Computed values

Formula, Space group, Case, Method, Remark, Result
amorphous InGaO_x (In/Ga = 1/2), -, "O atom (neighbours Ga at 1.91 Å (which has 5 O), Ga at 1.93 Å (4 O), In at 2.21 Å (6 O), In at 2.35 Å (5 O); 2.06 Å from the defect) at an O vacancy (charge +2; the missing O was bonded to 1 In and 2 Ga; nearest metals In at 1.9 Å, Ga at 2.0 Å, Ga at 2.1 Å, In at 3.3 Å and In at 3.4 Å)", r²SCAN ΔSCF, "not checked against measurements; a learned potential made the glass; includes a lasting rearrangement of the glass; without the cell's charged background, about 0.2 eV higher per unit of positive charge", XPS chemical shift ΔEb of the O 1s level relative to its mean in the defect-free film 0.85 eV
RhAl (rhodium aluminide), #221, "chlorine interstitial (Cl_i), most favorable position, Cl surrounded by 2 Al and 4 Rh atoms, with respect to Cl in gaseous Cl2", r2SCAN, "not checked against measurements; the small cell strains the interstitial, raising its energy", E_sol (no ZPE) 7.21 eV; dissolution energy including zero-point vibrational energy 7.26 eV
electron-impact polar dissociation of BeO gas to O⁻ + Be⁺, -, -, PBE0-D3(BJ)//ωB97X-D3(BJ), not checked against measurements, thermodynamic energy threshold E_thr at 0 K 12.00 eV
tantalum and nitrogen co-doped monoclinic HfO2 (P21/c) with cation-site and anion-site dopant fractions of 6.25% and 3.12% respectively, -, "zero stress, one Hf30Ta2O62N2 special quasirandom structure (SQS)", r²SCAN+rVV10, -, mean Z* of Ta 5.95 e; mean Z* of Hf 5.17 e; mean Z* of O -2.59 e; mean Z* of N -3.17 e